Calculated properties

Within r²SCAN, InB$_3$P$_2$Sb$_2$ (Cmm2) is found to have an E$_f$ of 0.3 eV atom⁻¹. Within LAK, eta-Cu2In (P63/mmc) (remark: doubtful: it includes the strain energy of another functional's geometry) is found to have an E$_f$ of 0.1 eV atom⁻¹. In experiments on it, the formation enthalpy is -24 kJ/mol (η). Within GGA-PBEsol, NiCo$_2$Ti$_3$Si$_3$ (Cm) is found to have an E$_f$ of -0.4 eV atom⁻¹. Within r²SCAN, In$_6$NiCuPd$_8$ (I4/mmm) is found to have an E$_f$ of -0.4 eV atom⁻¹. Within RPA@r2SCAN, Sn$_2$NiSrGe (I4mm) is found to have an E$_f$ of -0.4 eV atom⁻¹. Within GGA-PBEsol, Sn$_2$MoO$_6$ (P4$_2$/mnm) (remark: doubtful) is found to have an E$_f$ of -1.8 eV atom⁻¹. Within PET-OMAD-S (machine-learned potential), YMoN2 (R-3m) is found to have an E$_f$ of -1.1 eV atom⁻¹. Within RPA@r2SCAN, NbHfS$_3$Te (P3m1) is found to have an E$_f$ of -1.2 eV atom⁻¹.